Calculated properties

low-density amorphous InGaZnO<sub>4</sub> (4.75 g/cm³), O atom (bonded to 4 In; 2.64 Å from the defect) at an O vacancy (charge 0; the missing O was bonded to 3 In; nearest metals In at 1.9 Å, In at 2.1 Å, In at 2.4 Å, Ga at 3.3 Å and Ga at 3.6 Å) by r2SCAN meta-GGA (remark: not checked against measurements; a learned potential made the glass; with the core hole its sign may differ) -> initial-state O 1s binding-energy shift (relative to its element's mean in the defect-free film) 0.45 eV, initial-state O 1s binding-energy shift (relative to the same atom without the defect) 0.54 eV
isolated neutral C–Rh atom pair, pair energy minus the sum of the isolated-atom energies, lowest state found by scalar-relativistic Hartree-Fock (remark: not checked against measurements) -> interaction energy (0.45 Å apart) 754.1 eV, interaction energy (0.5 Å apart) 560.7 eV, interaction energy (0.6 Å apart) 320.7 eV, interaction energy (0.7 Å apart) 179.2 eV, interaction energy (0.8 Å apart) 97.63 eV, interaction energy (0.9 Å apart) 52.59 eV
MoO<sub>2</sub>Cl···CH<sub>3</sub>Cl product complex formed by gas-phase abstraction from MoO<sub>2</sub>Cl<sub>2</sub> by CH<sub>3</sub>, doublet state by r²SCAN-D4//ωB97X-D3(BJ) (remark: not checked against measurements) -> enthalpy at 298 K relative to the separated reactants 34.9 kJ/mol
isolated neutral B–N atom pair, pair energy minus the sum of the isolated-atom energies, lowest state found by scalar-relativistic ωB97M-V (remark: not checked against measurements) -> interaction energy (0.25 Å apart) 566.0 eV, interaction energy (0.3 Å apart) 376.9 eV, interaction energy (0.35 Å apart) 263.0 eV, interaction energy (0.4 Å apart) 191.2 eV, interaction energy (0.45 Å apart) 143.8 eV, interaction energy (0.5 Å apart) 110.9 eV
the reaction Mo((CH3)3CN)2(N(CH3)2)2* → Mo((CH3)3CN)2(N(CH3)2)* + N(CH3)2* on Mo(110) precovered with 3.4 N(CH3)2 per nm², 1.75 nm² cell by RPBE//rev-vdW-DF2 -> energy of the transition state relative to the gas-phase reactant 6.20 eV
Hf(NMe2)4 adsorbed on fluorinated bixbyite In2O3(111), with 3.4 bridging F per nm², not dissociated, surface concentration 0.56E14 cm-2 by r²SCAN+rVV10 (remark: not checked against measurements; a bond of the surface opens) -> adsorption energy (negative if bound) -3.16 eV
diamond cubic Si (Fd-3m), Ge interstitial (Ge<sub>i</sub>), spin-polarized, total moment 1 μB at charge state +1 and 0 μB at charge state 0, not the lowest-energy structure but a metastable one at charge state 0 by HSE06 hybrid DFT (remark: one charge is never the lowest (negative U)) -> mass-weighted displacement ΔQ between the charge states (+1/0) 5.05 amu^½ Å, largest displacement of an atom between the charge states (+1/0) 0.57 Å
CF<sub>2</sub>C(O)CHC(CF<sub>3</sub>)O_ads on copper (111) by rev-vdW-DF2 -> shortest bond from adsorbate O to surface Cu 2.00 Å, shortest bond from adsorbate C to surface Cu 2.02 Å, longest O-C bond length within the adsorbate 1.27 Å, longest C-C bond length within the adsorbate 1.55 Å, longest C-F bond length within the adsorbate 1.38 Å